First-principles data

compound, symmetry, case, method, remark, result
Zn2Hg2S3Se, #25, -, PBEsol0, -, calculated band gap E_g 1.5 eV
ReRuB4, P-6m2, "Cu substituting for Ru, 1 in 4", PET-OMat-S (machine-learned potential), -, energy of substitution 2.5 eV
HfMoC, P3m1, "Zr substituting for Hf, 1 in 9", PBE, -, lattice parameter a 3.137 Å; lattice parameter c 5.009 Å; mean dopant-site bond length (CN = 3) 2.270 Å; ΔV_atom/V_atom 0.277 %
Ca4ZnO5(110) surface, #87, 21.1 Å film, RPBE, doubtful, calculated direct band gap 2.868 eV